Task: estimate the LAK on r²SCAN geometries result for an In atom (bonded to 6 O; 3.34 Å from the defect) at an O vacancy (charge 0; the missing O was bonded to 1 In and 2 Ga; nearest metals Ga at 1.4 Å, Ga at 1.5 Å, In at 2.3 Å, In at 3.3 Å and In at 3.7 Å) in amorphous InGaZnO₄ generated with a cooling rate of 270 K/ps (remark: such values missed their lab check, which had only other elements; a learned potential made the glass; includes a lasting rearrangement of the glass).
Answer: QCC C_Q for In-115 211 MHz